Simulation summary

F-doped amorphous In-Zn-O (one F_O, In:Zn = 1:1), Fermi level at the conduction band edge, reference states ½F2 and ½O2, oxygen site with original nearest neighbors Zn (1.93 Å) and In (2.11, 2.13, 2.62 Å) by DD-PBE0 (remark: a learned potential made the glass; not checked against measurements; one site in one model) → formation energy (charge +1) -0.85 eV, formation energy (charge -1) 1.47 eV